Task: estimate the HSE result for As on Ge's site next to As on Ge's site in diamond-cubic Ge in Fd-3m.
Answer: (2+/+) double donor level above the valence band 0.31 eV, (2+/+) double donor level below the conduction band 0.44 eV, (+/0) donor level above the valence band 0.45 eV and donor ionization energy (+/0) 0.30 eV

Task: estimate the r2SCAN with HSE06 band edges result for a C dopant on an O site in Ge3O4 in P42/mbc, tetragonal (8h site at (0.1, 0.62, 0)) (remark: further charges may be stable).
Answer: (-/2-) double acceptor level above the valence band 1.58 eV and (-/2-) double acceptor level below the conduction band 1.59 eV

Task: estimate the HSE result for Ag vacancy in AgNO3 in R3c (remark: further charges may be stable).
Answer: acceptor ionization energy (0/-) 0.81 eV and (0/-) acceptor level below the conduction band 2.77 eV

Q: What does HSE give for a Hf dopant on an Y site in Y2S3 in Pnma, orthorhombic (4c position, (x, y, z) = (0.01, 0.25, 0.19))?
A: The (+/0) donor level above the valence band is 1.43 eV and the donor ionization energy (+/0) is 0.02 eV.